Calculated properties

AgAuAl2 [P4mm] by MS2 (remark: doubtful: it includes the strain energy of another functional's geometry) → energy relative to the composition-weighted average of AuAl and AgAl in their P4/nmm forms 4.479 meV per atom
AgAu$_{3}$Al$_{4}$ [I4mm] by r2SCAN (remark: doubtful: the cell and its end members may not have kept one structure) → energy relative to the composition-weighted average of AuAl and AgAl in their P4/nmm forms 9.848 meV per atom
Ag$_{3}$AuAl$_{4}$ [I4mm] by PBEsol (remark: doubtful: the cell and its end members may not have kept one structure) → energy relative to the composition-weighted average of AuAl and AgAl in their P4/nmm forms 3.771 meV per atom